Calculated properties

At the rev-vdW-DF2 level, the band of the symmetric N-C stretch of CH3 bonded to N (4 modes per cell) at the reacting site after the step Ti(NMe2)4 → Ti(NMe2)3* + NMe2* on clean Ir(111) (1.0 nm² cell) (remark: not checked against measurements; the product may have lower forms) shows an IR intensity per cell from the dynamic dipole normal to the surface of 45 km/mol.
According to r2SCAN+rVV10, the reaction Ti-O + HBr → Ti-Br + H-O of one molecule with one Ti-O bond in amorphous-phase TiO2 (at one 1.74 Å bond picked as typical, with the attacked Ti bonded to 6 O, and the leaving O to 2 Ti at an angle of 165° to the bond) (remark: a learned potential made the glass) has a theoretical electronic gap of the cell at k = 0 before the gas molecule enters of 3.00 eV.
At the detailed balance with unit sticking on RPBE//rev-vdW-DF2 level, adsorbed CO on Rh(100) (remark: the same calculation in rev-vdW-DF2 missed its lab check on binding energies) shows a desorption rate constant at 200 °C, log10(k/s⁻¹) of -1.3, a desorption rate constant at 300 °C, log10(k/s⁻¹) of 1.7 and a desorption rate constant at 400 °C, log10(k/s⁻¹) of 3.7.
According to r2SCAN ΔSCF on r2SCAN+rVV10 geometries, an O atom (bonded to H and C, and to Hf of the surface; donating an H bond to O) of intact adsorbed EtCOOH on clean monoclinic HfO2(-111) slab (coverage 0.76 per nm²) (remark: its lab check passed, but had no case like this; at best metastable, as a reacted form is lower; a bond of the surface opens) has a binding energy Eb of the oxygen 1s level with respect to the vacuum level of the surface without adsorbates (calibrated to one measured line) of 537.71 eV, an O 1s chemical shift referenced to the substrate's own O 1s line of 2.22 eV, an O 1s XPS shift due to initial-state effects, measured from the substrate's own peak of 1.19 eV and an O 1s XPS shift due to final-state effects, measured from the substrate's own peak of 1.03 eV.
According to PBEsol, FE o-phase HfO2 (Pca2_1) containing clusters of adjacent substitutional La atoms (12.5% of cations) and compensating O vacancies (3.12% of O sites) (stress-free, Hf28La4O62 cell, lowest unconstrained path found for polarization reversal in 32 formula units) (remark: not checked against measurements; the polar phase is strongly distorted) has a switching barrier Eb of 4.7 meV per formula unit.
At the CCSD(T)//ωB97X-D3(BJ) level, the gas-phase dissociative ionization e⁻ + S(OH)(OtBu) → S(OtBu) + OH⁺ + 2 e⁻ (remark: not checked against measurements) shows a thermodynamic threshold (T = 0 K) of 16.00 eV.
According to HSE06 on r2SCAN geometries, a Ga atom (bonded to 5 O; to 4 O without the defect; 3.51 Å from the defect) at an O vacancy (charge 0; the missing O was bonded to 2 In and 1 Zn; nearest metals In at 1.8 Å, Zn at 2.0 Å, In at 2.1 Å, In at 3.5 Å and Ga at 3.5 Å) in amorphous In-Ga-Zn oxide (In:Ga:Zn = 4:2:3) (remark: such values missed their lab check; a learned potential made the glass) has a nuclear quadrupole coupling constant C_Q of ⁷¹Ga of -18.1 MHz.
According to r2SCAN-D4//ωB97X-D3(BJ), gas-phase abstraction from SiCl(CH3)3 by atomic oxygen to form SiCl(CH2)(CH3)2 and OH (remark: the same calculation in ωB97M-V missed its lab check on activation energies) has an enthalpic barrier at 298 K from infinitely separated reactants along the triplet reaction path of -19.7 kJ/mol.
According to RPBE ΔSCF on r2SCAN+rVV10 geometries, a C atom (bonded to O and 2 C; one of 3 alike) of intact adsorbed Ru(acac)3 on clean Ru(0001) (coverage 0.63 per nm²) (remark: its lab check passed, but had no case like this; partly dissociated, with a bond stretched by over 18%) has an EB(C 1s) (EF = 0, calibrated to one experimental line) of 285.82 eV.
According to r²SCAN, hydrogen interstitial defect in a-In-Si-O, In/Si = 14/1 (charge -1, as a hydroxyl whose O is bonded to In at 2.19 Å, In at 2.26 Å, In at 2.40 Å, with the next O 1.55 Å from H) (remark: a learned potential made the glass; this method's wavenumbers just missed their lab check) has a harmonic ν(O-H) of 2563 1/cm, a d_O-H of 1.025 angstrom and a net atomic charge of H from Bader analysis of 0.61 e.
According to PBEsol on HSE06 geometries, F on O's site next to Ge on Al's site in α-Al2O3 (R-3c) (charge -1, spin 1/2, about C1 symmetry, nucleus: O with 4 Al at 1.87 to 1.98 Å, 2.89 Å from the atom with the most spin) (remark: this charge is never the stable one) has a Fermi contact hyperfine coupling a_iso of ¹⁷O of -76.7 MHz, a ¹⁷O anisotropic HFCC A_aniso (A∥ = A_iso + 2A_aniso) of -5.53 MHz, a ¹⁷O NQCC of 2.33 MHz and a spin density integrated over the atom's Voronoi cell of 0.060 electrons.
According to HSE06, an O vacancy plus Cl close to the interface between orthorhombic-phase HfO2(100) and amorphous SiO2 (0.7 Å into the orthorhombic HfO2 from interface 1) (remark: one site in one model; a lower state of another sort isn't counted; not checked against measurements) has a binding energy (positive if bound) relative to a free Cl atom (Fermi level at the VBM of orthorhombic HfO2) of -1.19 eV and a binding energy (positive if bound) relative to a free Cl atom (Fermi level at mid-gap of orthorhombic HfO2) of 1.82 eV.
At the r²SCAN level, vacancy-assisted Ta migration in hafnium diboride (P6/mmm) (on Hf's site, paired with a vacancy of Hf) shows a Bader charge on Ta at the saddle point of 1.35 e, a magnetic moment of Ta at the transition state of 0 μ_B, a relaxation volume at the saddle point of 2.0 Å3, a shortest Ta-B interatomic distance at the saddle point of 2.17 angstrom and a shortest Ta-Hf interatomic distance at the saddle point of 2.73 angstrom.
According to r2SCAN with half a core hole, an O atom (neighbours Ga at 1.82 Å (which has 4 O), Ga at 1.87 Å (4 O), In at 2.27 Å (6 O); 2.66 Å from the defect) at an O vacancy (charge +2; the missing O was bonded to 2 Ga and 1 Zn; nearest metals Ga at 2.5 Å, Zn at 2.7 Å, Ga at 2.7 Å, Ga at 2.9 Å and Ga at 3.1 Å) in amorphous 1:2:1 indium-gallium-zinc oxide (1 eV broadening, energy scale calibrated to ZnO's measured peak) (remark: not checked against measurements; a learned potential made the glass) has an O K-edge absorption cross section at the 1st of 2 peaks of 1.13 Mb and an oxygen K-edge photoabsorption cross section at peak 2 of 2 of 1.09 Mb.
At the PBEsol level, Al 5-atom cluster supported on TiN(111) with a complete F layer occupying the next layer of N sites (lowest form found, unreacted with the surface) (remark: the same calculation in r2SCAN+rVV10 missed its lab check; a larger cell may hold a lower, longer shape; rests on an intact structure that is metastable against reacting with the surface; an idealized termination) shows a formation energy per atom relative to the bulk metal of 1.77 eV, an Eb = (E_slab + n E_atom − E_cluster/slab)/n of 2.04 eV and an E_3 + E_2 − EN (adsorbed clusters, N the total number of atoms) of 2.95 eV.
According to r2SCAN on r2SCAN+rVV10 geometries, reacted WCl5 (split into Cl4W (on Si and Ti) and Cl (on Ti)) on clean C54-TiSi2(001) slab (coverage 0.64 per nm²) (remark: the thin slab distorts; the surface is metastable, as it has a lower form; other products may be lower) has a Φ_(surface+adsorbate) of 4.45 eV.
According to r2SCAN-D4/SMD//B3LYP-D4, the aqueous oxidation of the Si-As bond of SiH2(OH)-AsH2 (a cluster model of arsenic-doped silicon) by H2O2 with HCl (3 further explicit waters, etchant at 1 mol/L, its parts already together, an alternative to the lowest path found, multistep oxidation) (remark: this method missed its lab check) has an overall free-energy barrier ΔG‡ (25 °C, largest climb from the reactants or any earlier minimum) of 53.8 kJ/mol.
At the ωB97M-V/SMD//B3LYP-D4 level, the third transition state in the aqueous cleavage of the Si-N bond of SiF3-NHSiH3 (a cluster model of silicon nitride) by acid hydrolysis with H3O⁺ (1 further explicit water, etchant at 1 mol/L, associative path; at this point: Si-N breaks and 2 H transfers) shows a Si–N(leaving group) Wiberg bond index of 0.07, an IAO charge on the central Si atom of 2.14 e and an IAO partial charge of the leaving nitrogen atom of -1.02 e.
According to transition-state theory with Eckart tunneling on ωB97M-V//ωB97X-D3(BJ), RhCl3 + SiHCl → Rh(SiHCl2)Cl2 (insertion, gas phase) (remark: this method missed its lab check on rates; in ωB97M-V at 300 °C it's limited by collisions, so only an upper bound; a ground state's spin is unsure; overstated, as the saddle lies below the reactants; may be far slower at low pressure) has a decadic logarithm of the fraction of reactive collisions in the infinite-pressure limit at 100 °C of 0.0, a decadic logarithm of the fraction of reactive collisions in the infinite-pressure limit at 200 °C of 0.0, a decadic logarithm of the fraction of reactive collisions in the infinite-pressure limit at 300 °C of 0.0 and a decadic logarithm of the fraction of reactive collisions in the infinite-pressure limit at 400 °C of 0.0.
At the rev-vdW-DF2//r2SCAN+rVV10 level, ZrCl4 adsorbed on Br-terminated Si(100)-(2×1) with one Br per dimer atom (coverage 0.85 per nm², intact) (remark: not checked against measurements) shows a binding energy to the surface (negative if bound) of -0.31 eV.
At the rev-vdW-DF2 with HSE06 band edges level, the Cr interstitial in Al7BN8 (Cm) (an ordered alloy, with the pure elements as reservoirs) (remark: a lower state may be missing; not checked against measurements) shows a midgap formation energy of 3.94 eV and a preferred defect charge q with the electron chemical potential at mid-gap of 1 e.
According to ωB97M-V//r2SCAN+rVV10, the reaction Ga(NH2)3* → Ga vacancy + Ga(NH2)3(g) at a top Ga atom (originally bonded to 3 F and 2 O) on fluorinated β-phase Ga2O3(010) with 11.6 F per square nanometre (1.37 nm² cell) (remark: not checked against measurements; a state may be metastable; the surface is metastable, as it has a lower form) has a ΔE_des of the etch product of 6.29 eV.
At the r2SCAN with a full core hole level, an O atom (neighbours Zn at 1.94 Å (which has 3 O), Ga at 1.94 Å (4 O), Ga at 1.97 Å (4 O), Zn at 2.37 Å (4 O); 2.0 Å from the defect) at an O vacancy (charge +2; the missing O was bonded to 2 Ga and 1 Zn; nearest metals Ga at 1.6 Å, Ga at 2.0 Å, Zn at 2.4 Å, Ga at 3.3 Å and Zn at 3.3 Å) in amorphous 1:3:6 indium-gallium-zinc oxide (remark: such values missed their lab check; a learned potential made the glass; includes a lasting rearrangement of the glass) shows a ΔE_onset (O K-edge XAS, relative to the same atom without the defect) of 0.13 eV and a shift of the intensity-weighted mean energy of the O K-edge absorption vs. the same atom with the defect absent of -0.78 eV.
According to harmonic transition-state theory on optB88-vdW//rev-vdW-DF2, the reaction Hf(CH3)2Cp2* → Hf(cyclo[CCHCHCHCH])(CH3)2(Cp)* + H* on Hf/N-terminated HfN(100) (remark: the same calculation in rev-vdW-DF2 missed its lab check on barriers; the saddle has no imaginary mode on a rigid slab) has a log10 of the site-normalized backward rate constant in s⁻¹ at unit coverages, 300 °C of -9.5 and a log10 of the reactive sticking probability at 300 °C of -0.3.
According to RPBE//rev-vdW-DF2, the reaction PtF4* → PtF3* + F* on Pt(111) (remark: this method puts whole depositions too far uphill) has a ΔE of reaction with adsorbates at infinite separation of -0.09 eV.
At the r²SCAN level, fluorine interstitial defect in a-In-Zn-O, In/Zn = 2/1 (charge -1, as a fluoride ion, with F bonded to Zn at 2.07 Å, Zn at 2.08 Å, Zn at 2.24 Å) (remark: a learned potential made the glass) shows a highest defect-mode frequency in the harmonic, fixed-host approximation of 309 1/cm and a q_Bader of that F of -0.81 e.
At the r2SCAN+rVV10 level, the band of the Hf-N stretch of N bonded to two C, Hf and Zn (mixed with the skeletal bend at N bonded to two C, Hf and Zn; skeletal bend at Zn bonded to N and three O; one mode per cell) at the reacting site after the step Zn-O-H* + Hf(NMe2)4 → Zn-O-Hf(NMe2)3* + HNMe2 (earlier: ZnMe2 binds at O-H and loses Me as CH4, then H2O replaces the grafted group's Me with OH, releasing CH4) on hydroxylated α-cristobalite SiO2(101) (single silanols, 4.9 OH/nm²) (1.6 nm² cell) (remark: such values missed their lab check in r2SCAN+rVV10; the product may have lower forms) shows a ν̃_harm of 495 1/cm and a vibrational wavenumber in the harmonic approximation with hydrogen exchanged for deuterium of 439 1/cm.
At the r2SCAN on r2SCAN+rVV10 geometries level, a Ta atom (in a molecule with no bond to the surface; bonded to 5 N) of intact adsorbed Ta(NMe2)5 on pristine NiAl(110) (coverage 1.08 per nm²) (remark: a charge-transfer final state, so the main line may lie higher) shows a Bader charge of Ta with the core hole (hole charge included) of 2.20 e and an adsorbate's uptake of Bader electrons in response to core ionisation (overstates the charge transfer) of 0.56.
At the r2SCAN ΔSCF level, a Zn atom (neighbours O at 1.93, 1.96, 2.17 and 2.38 Å; H at 1.66 Å; nearest metal In at 2.65 Å; 1.66 Å from the defect) at an O vacancy with one H 3.0 Å away (charge -1; as H on metal; the missing O was bonded to 1 In, 1 Ga and 1 Zn; the metals nearest to the vacant site are Zn at 1.6 Å, In at 2.0 Å, Ga at 2.5 Å, Zn at 3.1 Å and Zn at 3.5 Å) in amorphous InGaZnO4 quenched at 270 K/ps (remark: not checked against measurements; a learned potential made the glass; it may ionize in a larger cell; metals trap two of the electrons, and in HSE06 such forms are almost never as stable as charge +1; includes a lasting rearrangement of the glass; without the cell's charged background, about 0.2 eV higher per unit of positive charge) shows a ΔBE(Zn 2p) relative to the Zn mean in the defect-free film of 0.23 eV.
According to r2SCAN-D4/SMD//B3LYP-D4, the aqueous reaction of HF with Si(OH)3–NH2 (a molecular model of silicon nitride) to cleave the Si–N linkage (4 further explicit waters, etchant at 1 mol/L, associative path) (remark: this method missed its lab check; the change with temperature is unreliable; ωB97M-V's Si-N barriers are far below those from measured etch rates) has a common logarithm of the transition-state theory (TST) rate per bond per second in 1 molar etchant at 80 °C of 10.7.
According to HISS, missing O atom near the interface of a GeO2 film on Ge(001) (0.6 Å into the amorphous GeO2 from interface 1, total charge 0, reaction: among the atoms of Ge-Ge + NH3, a step that breaks N-H and forms Ge-H) (remark: one path at one site in one model; a more direct path may be much lower; an end point may not be fully relaxed; not checked against measurements) has an ETS − E(site⁰) − E(NH3, gas) of 0.04 eV.
According to PBEsol, perovskite-structured KNbO3 ((110) film at 0% biaxial strain, space group R3m, pseudocubic axes a ≤ b, single domain at 0 K and fixed strain) (remark: the same calculation in r2SCAN+rVV10 missed its lab check; the cell is polar, so this may be a frozen ferroelectric's response; one mode may be slightly unstable) has a smallest principal component of the static permittivity tensor of 30.2, a middle principal value of the diagonalised static permittivity tensor of 51.6 and an ε_static (largest eigenvalue) of 51.9.